Simulation summary

Hf₂ZrMoN₂ in #38 by r²SCAN+rVV10 → calculated VBM–CBM gap 0.00 eV
HfAu₄ in #87 by r2SCAN meta-GGA → density of states N(E) averaged over approximately E_F ± 0.2 eV 0.248 states/eV per atom
LaRhP in #194 by HSE06 hybrid DFT → calculated VBM–CBM gap 0.00 eV; vs measured: LaRhP (I41md): band gap 0 eV (a metal, no gap)
CoIr₅Si₃ in #119 by DFT (PBEsol) (remark: doubtful) → near-E_F spin polarization -13.91 %, largest single-site spin moment (m_max) 0.362 Bohr magnetons
Ba3SrNi2P2O12 in P-4m2 by r2SCAN meta-GGA → density of states N(E) averaged over approximately E_F ± 0.4 eV 0.444 states/eV per atom, near-E_F spin polarization -66.66 %, largest single-site spin moment (m_max) 1.743 Bohr magnetons
Ge₃Sc₂Se₃Te₃ in #160, P = 2 GPa by r²SCAN+rVV10 → volume strain ε_V -5.505 %
ordered ZnAs₀.₇₅P₁.₂₅ in #1 by LMBJ → calculated minimum direct energy gap 2.251 eV
Hf2FeIr3 in Cmmm, +0.75% uniaxial strain along [001] by DFT (PBEsol) → largest Ir–ligand distance in the first coordination shell 2.940 Å, mean ε_trans -0.353 %
MnNi₆Zn in #123 by DFT (PBEsol) → E_f -0.11 eV/atom
Sr3Pb2O7 in I4/mmm by r2SCAN meta-GGA → V/N 15.8 Å³ per atom
Hf₂CoPd₃Ge₃ in #38, cell parameters taken from Ti₂CoPd₃Ge₃ by DFT (PBEsol) → density of states N(E) averaged over approximately E_F ± 0.2 eV 0.645 states/eV per atom, near-E_F spin polarization -12.10 %, largest single-site spin moment (m_max) 0.769 Bohr magnetons
SnCu2SbBi2 in Cm by DFT (PBEsol) → compression modulus 68 GPa